Computed values

orthorhombic Cs4Cu2Cd5Se8 (space group I222) by r2SCAN+rVV10 → ΔE vs. competing phases 30 meV per atom
CsRbCl (space group R3m) by r2SCAN+rVV10 → ΔE vs. competing phases 89 meV per atom
Co3NiPtCu (space group C2) by r2SCAN → ΔE vs. competing phases 102 meV per atom, DOS at the Fermi level 0.82 per eV per atom
orthorhombic ScRhSi2 (space group Pnma) by r2SCAN → ΔE vs. competing phases -33 meV per atom, DOS at the Fermi level 0.17 per eV per atom
hexagonal AgBiSe2 (space group P63mc) by r2SCAN+rVV10 → ΔE vs. competing phases 12 meV per atom
rhombohedral Y2Fe2Co9Ni6 (space group R-3m) by r2SCAN → ΔE vs. competing phases 32 meV per atom, DOS at the Fermi level 0.78 per eV per atom
Fe2O(PO4) (space group I41md) by r2SCAN → ΔE vs. competing phases -34 meV per atom
triclinic K3RhO3 (space group P-1) by r2SCAN → ΔE vs. competing phases -5 meV per atom
Rb2MgCrF6 (space group P4/mmm) by r2SCAN+U → ΔE vs. competing phases 34 meV per atom
tetragonal LaMn2B2 (space group I4/mmm) by r2SCAN → ΔE vs. competing phases 96 meV per atom
orthorhombic LiBeBrCl2 (space group Cmc21) by PBE → ΔE vs. competing phases 22 meV per atom
LaTaN3 (space group Pbam) by r2SCAN → ΔE vs. competing phases 77 meV per atom
monoclinic CrVTeBr3 (space group Pm) by r2SCAN+U+rVV10 → ΔE vs. competing phases 56 meV per atom
triclinic Cd13Sb10 (space group P1) by r2SCAN+rVV10 → ΔE vs. competing phases 18 meV per atom
monoclinic CaFeVO5 (space group C2/c) by r2SCAN → ΔE vs. competing phases 30 meV per atom
monoclinic CsCr2F6 (space group C2/m) by r2SCAN+U → ΔE vs. competing phases 0 meV per atom, DOS at the Fermi level 0.23 per eV per atom
monoclinic Te2S (space group C2) by r2SCAN+rVV10 → ΔE vs. competing phases 19 meV per atom
tetragonal ThMnSi (space group P4/nmm) by r2SCAN → ΔE vs. competing phases -6 meV per atom, DOS at the Fermi level 0.43 per eV per atom
trigonal KMnVO4 (space group P-3) by r2SCAN+U → ΔE vs. competing phases -14 meV per atom
triclinic RbAu2Br7 (space group P1) by r2SCAN+rVV10 → ΔE vs. competing phases 30 meV per atom
orthorhombic CsAuCl2 (space group Cccm) by r2SCAN+rVV10 → ΔE vs. competing phases 71 meV per atom
tetragonal Cs3Hg4F12 (space group P4/mmm) by r2SCAN → ΔE vs. competing phases 19 meV per atom
orthorhombic PbCuO2Br (space group Cmcm) by r2SCANh → ΔE vs. competing phases 23 meV per atom
monoclinic LiNi3FeO5 (space group Cm) by r2SCAN+U → ΔE vs. competing phases 10 meV per atom